DFT results

Calculations on missing oxygen atom in a low-density amorphous InGaZnO₄ network of 5.53 g/cm³ (168-atom sample no. 3) with r2SCAN + transition-state theory (remark: a learned potential made the glass; not checked against measurements; corrected for the glass's own relaxation) yield a lg(D / cm² s⁻¹) at 100 °C for q = +2 of -18.5, a lg(D / cm² s⁻¹) at 200 °C for q = +2 of -15.1, a lg(D / cm² s⁻¹) at 300 °C for q = +2 of -12.8 and a lg(D / cm² s⁻¹) at 400 °C for q = +2 of -11.2. With rev-vdW-DF2, we obtain for the H-transfer step from adsorbed CHCCC to the Ru(101̄5) surface, CHCCC* → CCCC* + H* (remark: not checked against measurements) a reaction energy at infinite separation of the adsorbed species of -0.17 eV.